Calculated properties

* tetragonal ordered AlAs<sub>0.5</sub>Sb<sub>0.5</sub> (No. 115), +1% isotropic strain within the (001) plane: PBEsol0 calculated band gap E<sub>g</sub> 1.99 eV
* tetragonal AlGaSc<sub>3</sub>N<sub>5</sub> (No. 107), -0.75% isotropic strain within the (001) plane: PBEsol volume 10.3 Å³ per atom
* Ag2PbSnS4 (C2/m), +1.6% uniaxial strain along [100]: PET-MAD-S 1.6 (machine-learned potential) volume 21.4 Å³ per atom
* Ba2TiPbO6 (Amm2), +2.25% shear strain between [001] and [010]: PBEsol calculated band gap E<sub>g</sub> 0.66 eV
* orthorhombic Ti<sub>2</sub>SrCaO<sub>6</sub> (No. 25): r²SCANh calculated minimum vertical band gap 3.641 eV
* hexagonal AlPt<sub>3</sub>Na (No. 191), +1% [0001] uniaxial strain: TPSS (remark: doubtful) mean density of states in a window of roughly ±0.2 eV centred on E<sub>F</sub> 0.334 states/eV per atom
* rhombohedral ZnGaInO<sub>4</sub> (No. 160), +0.8% isotropic strain within the (0001) plane: PBE energy relative to the unstrained structure 1.166 meV atom⁻¹, mean in-plane normal stress in the tension-positive convention 1.914 GPa
* monoclinic SnZnO<sub>3</sub> (No. 8): PBE smallest separation between any tin atom and another atom 1.936 Å